First-principles data

Crystal  Space group  System  Functional  Remark  Electron affinity [eV]  observed
BaAl2S4 (barium aluminum sulfide)  -  (100) thin film, about 8 Å thick (on the ordered crystal's own axes), with Se for the outermost S  HISS  -  2.57  -
GaP (gallium(III) phosphide)  P42/mnm, tetragonal  (001) surface, 7.7 Å film  PBEsol+D3  -  3.99  GaP (F-43m): electron affinity = 4 eV (300 K)
B2NP(110)  Pmc21, orthorhombic  5.0 Å film  HLE17  -  3.85  -
V2O5  P21/c  sheet, 2 layers  N12  -  6.41  V2O5 (Pmmn): electron affinity = 6.46 eV
Al2Se3 (aluminium selenide)  -  (110) thin film, about 7 Å thick, with Te for the outermost Se  r2SCAN  -  3.56  -
K2NiF6 (potassium hexafluoronickelate)  Fm-3m, cubic  (110) surface, 8.6 Å film  HISS  -  5.80  -
MgRb2Cl2I2(100)  I4/mmm, tetragonal  5.1 Å film  r2SCAN  -  1.66  -
Ga2GeO5  Cmcm  (001) surface, 14.4 Å film  HSE06  -  3.61  -
Ge2O3  -  neutral Ge-site vacancy (V_Ge) (3-fold site) in a sheet, 30-atom cell  r2SCAN  -  2.53  -
SrRbCl3(100)  Pnma, orthorhombic  7.9 Å film  r2SCAN  -  1.74  -
VRb2F2Br4(101)  I4/mmm, tetragonal  11.6 Å film  HSE06  -  4.68  -
AlAsSiS  -  2D sheet  LDA  doubtful  4.00  -
K2CdGeSe4  I-4  (100) surface, 11.3 Å film  PBEsol  -  3.78  -
Bi2STeI2  -  Br substituting for I (Br_I) (site 2 of 2) in a sheet, 1 in 12  PBEsol  doubtful  4.67  -
lithium tungsten oxide(IV)  -  (001) surface, 12.5 Å film  r2SCAN  -  3.18  -
HgPbBaO2Br2(010)  Cm, monoclinic  10.3 Å film  PBEsol  -  2.46  -